{"formula": "cubic GaN, doped with 10^15.7 cm⁻³ Mg, grown at 800 °C with anion share 1 and 10^−1 bar of hydrogen, annealed at 800 °C", "xc": "HSE (33% exact exchange)", "remark": "hydrogen from H2 or its compound with the anion, whichever gives it the lower chemical potential", "acceptor level [eV]": 0.351}